Simulation summary

We ran r²SCAN on Pd3In [Pm-3m] (+0.8% uniaxial strain along [111]) and found that its density of states within about 0.2 eV of the Fermi level is 0.757 states/eV per atom, its mean Fermi velocity is 3.689 10⁵ m/s, its energy relative to the unstrained cell is 0.535 meV/atom and its uniaxial stress, positive in tension is 1.385 GPa.

When rhombohedral MgLuPd4In2 [R-3m, #166] (-0.75% uniaxial strain along [0001]) is calculated with AM05, the density of states within about 0.2 eV of the Fermi level is 0.363 states/eV per atom.

When trigonal MoVGaC [P-3m1, #164] is calculated with r2SCAN+rVV10, the density of states within about 0.2 eV of the Fermi level is 0.466 states/eV per atom.

When cubic VCo [Pm-3m, #221] (-1.5% uniaxial strain along [111]) is calculated with HSE06, the density of states within about 0.2 eV of the Fermi level is 0.257 states/eV per atom, the spin polarisation near the Fermi level is 58.98 % and the largest spin moment on one atom is 1.796 μB.

We ran r²SCAN on tetragonal Hf2VAl [P4/mmm, #123] (on the lattice of Hf2VIn) (remark: doubtful: the cells may be in different spin or electronic states, so their differences needn't come from the stated change) and found that its density of states within about 0.2 eV of the Fermi level is 0.470 states/eV per atom and its mean Fermi velocity is 3.318 10⁵ m/s.

When B19 WIr (+3.38% shear strain between [001] and [100]) is calculated with PBEsol, the density of states within about 0.2 eV of the Fermi level is 0.611 states/eV per atom, the mean Fermi velocity is 5.478 10⁵ m/s, the energy relative to the unstrained cell is 9.748 meV/atom and the shear stress is 6.258 GPa.

We ran vdW-DF-cx on rhombohedral Ni3C [R-3c, #167] and found that its density of states within about 0.2 eV of the Fermi level is 0.661 states/eV per atom.

We ran rSCAN on monoclinic AgCu2Al [Pm, #6] and found that its density of states within about 0.2 eV of the Fermi level is 0.271 states/eV per atom.

When hexagonal Nb4Zn3 [P6/mmm, #191] is calculated with LDA (VWN) (remark: doubtful), the density of states within about 0.2 eV of the Fermi level is 0.653 states/eV per atom.

When hexagonal Ti3S [P6322, #182] is calculated with r²SCAN (remark: doubtful: the average over energy may be far from the value at the Fermi level itself, and can even change the other way), the density of states within about 0.2 eV of the Fermi level is 0.674 states/eV per atom.

We ran OFR2 on hexagonal close-packed Al (-1.6% uniaxial strain along [0001]) and found that its density of states within about 0.2 eV of the Fermi level is 0.414 states/eV per atom and its mean Fermi velocity is 14.30 10⁵ m/s.

When tetragonal Pd2AgSn [P4/mmm, #123] is calculated with PBEsol, the density of states within about 0.2 eV of the Fermi level is 0.608 states/eV per atom, the shear modulus (Hill average) is 34.17 GPa, the Young's modulus (Hill average) is 95.09 GPa, the elastic constant C11 is 180.6 GPa, the elastic constant C12 is 146.2 GPa and the elastic constant C13 is 122.6 GPa.

We ran vdW-DF-cx on cubic Ir2VAl [Fm-3m, #225] (on the lattice of Mn2VAl) and found that its density of states within about 0.2 eV of the Fermi level is 1.142 states/eV per atom, its mean Fermi velocity is 2.194 10⁵ m/s, its spin polarisation near the Fermi level is 38.41 % and its largest spin moment on one atom is 1.014 μB.

When tetragonal VCuSn2 [P4/mmm, #123] is calculated with r²SCAN (remark: not the ground state; doubtful), the density of states within about 0.2 eV of the Fermi level is 0.791 states/eV per atom, the mean Fermi velocity is 4.364 10⁵ m/s, the shear modulus (Hill average) is 21.21 GPa, the Young's modulus (Hill average) is 59.63 GPa, the elastic constant C11 is 138.6 GPa and the elastic constant C12 is 73.42 GPa.

We ran r²SCAN on TaIr2Co [Amm2] (on the lattice of MoIr2Co) and found that its density of states within about 0.2 eV of the Fermi level is 0.512 states/eV per atom, its shear modulus (Hill average) is 183.9 GPa, its Young's modulus (Hill average) is 469.9 GPa, its Poisson's ratio (Hill average) is 0.277, its longitudinal speed of sound in a polycrystal is 5.611 km/s and its transverse speed of sound in a polycrystal is 3.114 km/s.

When rhombohedral LiSc4Ru2 [R-3m, #166] is calculated with HISS, the density of states within about 0.2 eV of the Fermi level is 0.522 states/eV per atom, the shear modulus (Hill average) is 20.90 GPa, the Young's modulus (Hill average) is 58.46 GPa, the elastic constant C11 is 120.2 GPa, the elastic constant C12 is 84.90 GPa and the elastic constant C13 is 79.79 GPa.